DFT results

- W (110), bare, reaction Ru(tmm)(CO)3 → C7H5O3Ru* + H* (by C-H scission; Ru(tmm)(CO)3 = tricarbonyl(trimethylenemethane)ruthenium) at a full inhibitor layer of butanal (bound by butanal → C4H7O* + ½ H2; 4.0 per nm²), less one molecule per cell,, 1.48 nm² cell, gas at 10 Pa: transition-state theory on optB88-vdW//r²SCAN+rVV10 (remark: not checked against measurements; from a constrained structure, not a true saddle; no path to this product was searched; the inhibitors move aside, over an unknown barrier; the top may be a constrained point on the way into the layer; with estimated vibrations) common logarithm of the net per-site reaction rate in s⁻¹ at 150 °C, competition from other reactions ignored -5.4, common logarithm of the net per-site reaction rate in s⁻¹ at 250 °C, competition from other reactions ignored -5.0, common logarithm of the net per-site reaction rate in s⁻¹ at 350 °C, competition from other reactions ignored -4.7
- TiN(111), with a full layer of O in the places of the next N, and H on one O in three, carrying the product of O-H* + Mo(MeCp)(CO)2(NO) → O-Mo(CO)2(NO)* + MeCpH, reaction Mo(CO)2(NO)* + H2 → Mo(CO)(NO)(H2)* + CO, 0.93 nm² cell: r²SCAN+rVV10 Mo–H separation at the saddle point for the bond that forms 1.83 angstrom, Mo–C separation at the saddle point for the bond that breaks 2.77 angstrom, lower limit on the imaginary-mode wavenumber at the TS 116 1/cm, zero-point correction to the TS energy referenced to the separated reactants 0.12 eV
- Ru (0001), bare, reaction HfCl4 → HfCl3* + Cl* at a full inhibitor layer of 1-octanethiol (bound by OctSH → C8H17S* + ½ H2; 5.7 per nm²), less one molecule per cell,, 1.57 nm² cell, gas at 10 Pa: transition-state theory on optB88-vdW//r²SCAN+rVV10 (remark: not checked against measurements; from a constrained structure, not a true saddle; the reference layer relaxed to a lower form; the top may be a constrained point on the way into the layer; with estimated vibrations) common logarithm of the net per-site reaction rate in s⁻¹ at 150 °C, competition from other reactions ignored -13.2, common logarithm of the net per-site reaction rate in s⁻¹ at 250 °C, competition from other reactions ignored -10.8, common logarithm of the net per-site reaction rate in s⁻¹ at 350 °C, competition from other reactions ignored -9.1
- HfO$_2$(-111) (monoclinic, hydroxylated, terminal OH 2.3/nm², bridging OH 2.3/nm²), reaction O-H* + MoO2Cl2 → O-MoO2Cl* + HCl at a full inhibitor layer of butanethiol (bound by BuSH + OH* → C4H9S* + H2O; 3.8 per nm²), less one molecule per cell,, 1.31 nm² cell, gas at 10 Pa: transition-state theory on HSE06-D3(BJ)//r²SCAN+rVV10 (remark: not checked against measurements; from a constrained structure, not a true saddle; with estimated vibrations) common logarithm of the net per-site reaction rate in s⁻¹ at 250 °C, competition from other reactions ignored -2.5, common logarithm of the net per-site reaction rate in s⁻¹ at 400 °C, competition from other reactions ignored 1.4, common logarithm of the net per-site reaction rate in s⁻¹ at 550 °C, competition from other reactions ignored 3.1
- Si(100)-(2×1):Cl with one Cl per dimer atom, reaction MoOCl4 → MoOCl4 (which only trades Cl with the surface, and is left with no bond to it), 1.18 nm² cell, gas at 10 Pa: transition-state theory on optB88-vdW//r²SCAN+rVV10 (remark: r2SCAN+rVV10 missed its lab check on sticking probabilities; a product has no bond to the surface, and might desorb; the saddle covers only part of the step) log10 of the backward rate constant (s⁻¹) at 250 °C 4.1
- Mo (110), bare, reaction MoF6 → MoF4* + F* + F* at a full inhibitor layer of butanal (bound by butanal → C4H7O* + ½ H2; 5.9 per nm²), less one molecule per cell,, 1.54 nm² cell, gas at 10 Pa: transition-state theory on rev-vdW-DF2//r²SCAN+rVV10 (remark: not checked against measurements; from a constrained structure, not a true saddle; the adsorbed precursor is ionized, so this holds only at about one per cell; the inhibitors move aside, over an unknown barrier; the rate leaves out the wait in a deeper state, so may be far too fast; the top may be a constrained point on the way into the layer; with estimated vibrations) Arrhenius activation energy of the reaction from the adsorbed state at 400 °C 0.70 eV, base-10 logarithm of the unimolecular rate constant from the adsorbed state in s⁻¹ at 400 °C 6.9
- methylated amorphous SiO2 (a model of SiOCH), with 2.8 Si-CH3 and 1.4 OH per nm², reaction O-H* + Mn(iPr-amd)2 → O-Mn(iPr-amd)* + HiPr-amd (Mn(iPr-amd)2 = bis(N,N'-diisopropylacetamidinato)manganese) at a full inhibitor layer of (dimethylamino)trimethylsilane (bound by SiMe3(NMe2) + H* → SiC3H9* + C2H7N; 0.7 per nm²), 1.45 nm² cell, gas at 10 Pa: transition-state theory on optB88-vdW//r²SCAN+rVV10 (remark: not checked against measurements; from a constrained structure, not a true saddle; one patch of a glass that a learned potential made; the slab may have a lower form; with estimated vibrations) Arrhenius activation energy of the reaction from the adsorbed state at 250 °C 0.29 eV, base-10 logarithm of the unimolecular rate constant from the adsorbed state in s⁻¹ at 250 °C 6.5, log10 of the backward rate constant (s⁻¹) at 250 °C 2.8, log10(forward TOF / s⁻¹) at 250 °C, without the back reaction 3.1
- amorphous Al$_2$O$_3$ with 7.2 OH per 100 Å² of surface, reaction O-H* + WOCl4 → O-WOCl3* + HCl at a full inhibitor layer of aniline (bound by aniline + OH* → C6H6N* + H2O; 4.5 per nm²), 1.11 nm² cell, gas at 10 Pa: transition-state theory on optB88-vdW//r²SCAN+rVV10 (remark: not checked against measurements; from a constrained structure, not a true saddle; its electronic state is in doubt; one patch of a glass that a learned potential made; the final products' energy is unknown; the slab has a lower form; with estimated vibrations) common logarithm of the net per-site reaction rate in s⁻¹ at 250 °C, competition from other reactions ignored -35.7, common logarithm of the net per-site reaction rate in s⁻¹ at 400 °C, competition from other reactions ignored -27.9, common logarithm of the net per-site reaction rate in s⁻¹ at 550 °C, competition from other reactions ignored -22.9
- disordered RuO$_2$ adlayer on Ru(0001) with surface OH coverage of 3.8 per nm² (model of native RuOx on Ru), bis(ethylcyclopentadienyl)ruthenium adsorbed on a full inhibitor layer of acetic acid (bound by AcOH + OH* → C2H3O2* + H2O; 3.8 per nm²), less one molecule per cell,, 1.57 nm² cell: transition-state theory on rev-vdW-DF2//r²SCAN+rVV10 (remark: not checked against measurements; a better pose may have been missed; its electronic state is in doubt; one patch of a glass that a learned potential made; the reference layer relaxed to a lower form; with estimated vibrations) molecular desorption activation energy from the local Arrhenius slope at 250 °C 0.66 eV, log10 of the first-order rate constant for molecular desorption in s⁻¹ at 150 °C 10.3, log10 of the first-order rate constant for molecular desorption in s⁻¹ at 250 °C 11.9, log10 of the first-order rate constant for molecular desorption in s⁻¹ at 350 °C 12.9
- Si(100)-(2×1), with one NH2 and one H on each dimer, and every NH2 on the same side of the row versus amorphous SiO2 with 4.1 OH per nm², initial uptake of methoxo(methyl)bis(methylcyclopentadienyl)hafnium with no inhibitor, precursor at 10 Pa: transition-state theory on optB88-vdW//r²SCAN+rVV10 (no better than guessing on published processes) (remark: r2SCAN+rVV10 missed its lab check on sticking probabilities; first steps on ideal surfaces, not a film's selectivity; one patch of a glass that a learned potential made; the reference surface relaxed to a lower form; the slab has a lower form; this approach missed its lab check on selectivity) log10 rate ratio for precursor uptake on nitrided Si versus SiO$_2$ (nitrided Si over SiO$_2$) at 150 °C -9.3, log10 rate ratio for precursor uptake on nitrided Si versus SiO$_2$ (nitrided Si over SiO$_2$) at 250 °C -9.1, log10 rate ratio for precursor uptake on nitrided Si versus SiO$_2$ (nitrided Si over SiO$_2$) at 350 °C -8.8
- Cu (111), bare, reaction [C4H9S]* + Ru(chd)(CO)3 → [C4H9S]Ru(chd)(CO)2* + CO (Ru(chd)(CO)3 = tricarbonyl(1,3-cyclohexadiene)ruthenium) at a full inhibitor layer of butanethiol (bound by BuSH → C4H9S* + ½ H2; 6.1 per nm²), less one molecule per cell,, 1.48 nm² cell, gas at 10 Pa: transition-state theory on rev-vdW-DF2//r²SCAN+rVV10 (remark: not checked against measurements; from a constrained structure, not a true saddle; the final products' energy is unknown; with estimated vibrations) common logarithm of the net per-site reaction rate in s⁻¹ at 150 °C, competition from other reactions ignored -36.6, common logarithm of the net per-site reaction rate in s⁻¹ at 250 °C, competition from other reactions ignored -30.0, common logarithm of the net per-site reaction rate in s⁻¹ at 350 °C, competition from other reactions ignored -25.4
- bare NiAl(110), MoCl5 adsorbed on a full inhibitor layer of butanethiol (bound by BuSH → C4H9S* + ½ H2; 6.5 per nm²), 0.92 nm² cell: rev-vdW-DF2//r²SCAN+rVV10 (remark: not checked against measurements; the adsorbed precursor is ionized, so this holds only at about one per cell) adsorption energy for molecular (undissociated) adsorption, negative if favourable -1.04 eV
- amorphous Ta2O5 with 4.7 OH per nm², carrying the product of O-H* + Ru(acac)3 → O-Ru(acac)2* + Hacac, H2 adsorbed, 1.27 nm² cell, gas at 10 Pa: transition-state theory on optB88-vdW//r²SCAN+rVV10 (remark: not checked against measurements; a structure isn't fully relaxed; one patch of a glass that a learned potential made; the slab has a lower form) log10 θ$_{mol}$,eq (fractional, non-reactive) at 250 °C -5.0
- bare cubic TaN(100), distorted, HfCl4 adsorbed on a full inhibitor layer of bis(dimethylamino)dimethylsilane (bound by SiMe2(NMe2)2 → SiC4H12N* + C2H6N*; 1.3 per nm²), 1.54 nm² cell: transition-state theory on optB88-vdW//r²SCAN+rVV10 (remark: not checked against measurements; its electronic state is in doubt; the ideal slab's distortion is peculiar to this cell; with estimated vibrations) molecular desorption activation energy from the local Arrhenius slope at 250 °C 1.41 eV, log10 of the first-order rate constant for molecular desorption in s⁻¹ at 150 °C 1.2, log10 of the first-order rate constant for molecular desorption in s⁻¹ at 250 °C 4.4, log10 of the first-order rate constant for molecular desorption in s⁻¹ at 350 °C 6.6
- bare WC(0001), ending in W, HfCl4 adsorbed on a full inhibitor layer of aniline (bound by aniline → C6H6N* + ½ H2; 3.4 per nm²), 0.88 nm² cell: transition-state theory on optB88-vdW//r²SCAN+rVV10 (remark: not checked against measurements; the layer has a lower form; with estimated vibrations) molecular desorption activation energy from the local Arrhenius slope at 250 °C 0.89 eV, log10 of the first-order rate constant for molecular desorption in s⁻¹ at 150 °C 6.9, log10 of the first-order rate constant for molecular desorption in s⁻¹ at 250 °C 9.0, log10 of the first-order rate constant for molecular desorption in s⁻¹ at 350 °C 10.3
- Cu2O(100) with 5.6 bridging OH per nm² (a model of copper's native oxide), carrying the product of Ru(C6H6)(chd) → C12H13Ru* + H* (by C-H scission, and then H2O leaves to the gas, taking the surface's OH with it), H2 adsorbed, 1.43 nm² cell: transition-state theory on r²SCAN+rVV10 (remark: not checked against measurements; the precursor's own reaction is doubtful) log10 of the first-order rate constant for molecular desorption in s⁻¹ at 450 °C 13.1
- clean C54-TiSi$_2$(001), MoCl5 adsorbed on a full inhibitor layer of 3-hexyne (bound by hexyne → C6H9* + H*; 2.6 per nm²), less one molecule per cell,, 1.57 nm² cell: rev-vdW-DF2//r²SCAN+rVV10 (remark: not checked against measurements; the slab has a lower form) adsorption energy for molecular (undissociated) adsorption, negative if favourable -5.78 eV
- hydroxylated rutile SnO$_2$(110), with 4.7 terminal OH and 4.7 bridging OH per nm², MoO2Cl2 adsorbed, 1.29 nm² cell, gas at 10 Pa: transition-state theory on r²SCAN+rVV10 (remark: not checked against measurements; sensitive to the slab's thickness) log10 θ$_{mol}$,eq (fractional, non-reactive) at 250 °C -4.4
- NH$_2$/NH-terminated amorphous Si$_3$N$_4$ (4.3 NH$_2$/nm², 4.3 NH/nm²), bis(ethylcyclopentadienyl)ruthenium adsorbed on a full inhibitor layer of (3-aminopropyl)triethoxysilane (bound by APTES → SiC9H22NO3* + H*; 1.7 per nm²), less one molecule per cell,, 1.16 nm² cell: transition-state theory on r²SCAN+rVV10 (remark: not checked against measurements; one patch of a glass that a learned potential made; the slab has a lower form; with estimated vibrations) molecular desorption activation energy from the local Arrhenius slope at 250 °C 1.09 eV, log10(A$_{des}$ / s⁻¹) for molecular desorption at 250 °C 18.2, log10 of the first-order rate constant for molecular desorption in s⁻¹ at 150 °C 5.3, log10 of the first-order rate constant for molecular desorption in s⁻¹ at 250 °C 7.8, log10 of the first-order rate constant for molecular desorption in s⁻¹ at 350 °C 9.4
- La$_2$O$_3$(0001) (hexagonal, hydroxylated, 10.0 OH/nm²), reaction O-H* + Hf(NMe2)4 → O-Hf(NMe2)3* + HNMe2 (Hf(NMe2)4 = tetrakis(dimethylamido)hafnium) at a full inhibitor layer of butanethiol (bound by BuSH + OH* → C4H9S* + H2O; 5.8 per nm²), less one molecule per cell,, 1.20 nm² cell, gas at 10 Pa: transition-state theory on optB88-vdW//r²SCAN+rVV10 (remark: not checked against measurements; from a constrained structure, not a true saddle; the final products' energy is unknown; the slab has a lower form; the surface has many forms, and lower ones may exist; with estimated vibrations) common logarithm of the net per-site reaction rate in s⁻¹ at 150 °C, competition from other reactions ignored -60.4, common logarithm of the net per-site reaction rate in s⁻¹ at 250 °C, competition from other reactions ignored -50.4, common logarithm of the net per-site reaction rate in s⁻¹ at 350 °C, competition from other reactions ignored -43.6
- amorphous TiO2 with 4.1 OH per nm², carrying the product of O-H* + MoO2Br2 → O-MoO2Br* + HBr, reaction MoO2Br* + H2 → MoHO2* + HBr, 1.46 nm² cell: r²SCAN+rVV10 (remark: one patch of a glass that a learned potential made; the precursor's own reaction is doubtful) H–Br separation at the saddle point for the bond that forms 1.82 angstrom, Mo–H separation at the saddle point for the bond that forms 1.88 angstrom, interatomic H–H distance at the TS for a bond that breaks 0.93 angstrom, Mo–Br separation at the saddle point for the bond that breaks 3.07 angstrom, lower limit on the imaginary-mode wavenumber at the TS 196 1/cm, zero-point correction to the TS energy referenced to the separated reactants 0.11 eV
- hydroxylated w-ZnO(0001) with 5.6 bridging OH nm⁻², MoO2Cl2 adsorbed on a full inhibitor layer of (dimethylamino)trimethylsilane (bound by SiMe3(NMe2) + H* → SiC3H9* + C2H7N; 2.8 per nm²), less one molecule per cell,, 1.44 nm² cell: transition-state theory on HSE06-D3(BJ)//r²SCAN+rVV10 (remark: not checked against measurements; the polar slab has an unscreened field; with estimated vibrations) molecular desorption activation energy from the local Arrhenius slope at 400 °C 2.48 eV, log10 of the first-order rate constant for molecular desorption in s⁻¹ at 250 °C -5.3, log10 of the first-order rate constant for molecular desorption in s⁻¹ at 400 °C 0.0, log10 of the first-order rate constant for molecular desorption in s⁻¹ at 550 °C 3.4